First-principles data

removal of OH from gaseous Zn(OH)2 to leave Zn(OH); r2SCAN-D4//ωB97X-D3(BJ) (remark: not checked against measurements); bond dissociation energy at 0 K: 4.09 eV
vapor-phase elimination of atomic H from CHF3 to give CF3; r2SCAN-D4//ωB97X-D3(BJ) (remark: not checked against measurements); bond dissociation energy at 0 K: 4.26 eV
gas-phase dissociation furan → C4H3O (SMILES [c]1ccoc1) + H; B2GP-PLYP-D3(BJ)//ωB97X-D3(BJ) (remark: not checked against measurements); bond dissociation energy at 0 K: 5.09 eV
removal of C2H4 from gaseous AlH3(C2H4) to leave AlH3; PBE0-D3(BJ)//ωB97X-D3(BJ) (remark: not checked against measurements); bond dissociation energy at 0 K: 0.50 eV
gas-phase dissociation WO2(OMe)2 → WO2(OMe) + OCH3; B2GP-PLYP-D3(BJ)//ωB97X-D3(BJ) (remark: not checked against measurements); bond dissociation energy at 0 K: 4.74 eV
gas-phase dissociation V(OiPr)2 → V(OiPr) + OiPr; r2SCAN-D4//ωB97X-D3(BJ) (remark: not checked against measurements); bond dissociation energy at 0 K: 4.70 eV
vapor-phase elimination of atomic H from AlH2(NH2) to give AlH(NH2); B2GP-PLYP-D3(BJ)//ωB97X-D3(BJ) (remark: not checked against measurements); bond dissociation energy at 0 K: 3.57 eV
gas-phase dissociation SnMe3(OPh) → SnMe2(OPh) + CH3; B2GP-PLYP-D3(BJ)//ωB97X-D3(BJ) (remark: not checked against measurements); bond dissociation energy at 0 K: 2.87 eV
vapor-phase elimination of atomic Cl from CF2Cl2 to give CF2Cl; B2GP-PLYP-D3(BJ)//ωB97X-D3(BJ) (remark: not checked against measurements); bond dissociation energy at 0 K: 3.33 eV
gas-phase dissociation SiEtF2 → SiEtF + F; B2GP-PLYP-D3(BJ)//ωB97X-D3(BJ) (remark: not checked against measurements); bond dissociation energy at 0 K: 5.23 eV
gas-phase dissociation GaMe(PH3) → GaMe + PH3; ωB97M-V//ωB97X-D3(BJ) (remark: not checked against measurements); bond dissociation energy at 0 K: 0.09 eV
gas-phase dissociation Mo(tBu)F5 → MoF5 + tBu; PBE0-D3(BJ)//ωB97X-D3(BJ) (remark: not checked against measurements); bond dissociation energy at 0 K: 0.85 eV
gas-phase dissociation MoMe(CO)2 → MoMe(CO) + CO; ωB97M-V//ωB97X-D3(BJ) (remark: not checked against measurements); bond dissociation energy at 0 K: 1.46 eV
the gas-phase dissociation InH2(OH) → InH2 + OH; B2GP-PLYP-D3(BJ)//ωB97X-D3(BJ) (remark: not checked against measurements); bond dissociation energy at 0 K: 3.93 eV
the gas-phase dissociation n-C3F7I → C2F5 + CF2I, parent molecule: heptafluoro-1-iodopropane; r2SCAN-D4//ωB97X-D3(BJ) (remark: not checked against measurements); bond dissociation energy at 0 K: 3.32 eV
vapor-phase elimination of atomic H from HNiPr2 to give (CH3)2CHNHCH(CH2)CH3, parent molecule: diisopropylamine; CCSD(T)//ωB97X-D3(BJ) (remark: not checked against measurements); bond dissociation energy at 0 K: 4.31 eV
gas-phase dissociation MoCl4(NCMe)2 → MoCl4(NCMe) + MeCN, NCMe: acetonitrile; B2GP-PLYP-D3(BJ)//ωB97X-D3(BJ) (remark: not checked against measurements); bond dissociation energy at 0 K: 0.56 eV
removal of OH from gaseous RuO2(OH)2 to leave RuO2(OH); r2SCAN-D4//ωB97X-D3(BJ) (remark: not checked against measurements); bond dissociation energy at 0 K: 3.01 eV
the gas-phase dissociation SnF(OH)2 → Sn(OH)2 + F; PBE0-D3(BJ)//ωB97X-D3(BJ) (remark: not checked against measurements); bond dissociation energy at 0 K: 2.88 eV
vapor-phase elimination of atomic Cl from MoClBr3 to give MoBr3; PBE0-D3(BJ)//ωB97X-D3(BJ) (remark: not checked against measurements); bond dissociation energy at 0 K: 3.47 eV
vapor-phase elimination of atomic H from BeH2 to give BeH; CCSD(T)//ωB97X-D3(BJ) (remark: not checked against measurements); bond dissociation energy at 0 K: 3.99 eV
gas-phase dissociation AlPhCl → AlCl + Ph; ωB97M-V//ωB97X-D3(BJ) (remark: not checked against measurements); bond dissociation energy at 0 K: 1.74 eV
gas-phase dissociation triaz → (CH3)2CHNNNC(CH3)2 + H, parent molecule: the neutral radical of the 1,3-diisopropyltriazenido ligand; r2SCAN-D4//ωB97X-D3(BJ) (remark: not checked against measurements); bond dissociation energy at 0 K: 1.77 eV
vapor-phase elimination of atomic Br from SiFClBr2 to give SiFClBr; r2SCAN-D4//ωB97X-D3(BJ) (remark: not checked against measurements); bond dissociation energy at 0 K: 3.89 eV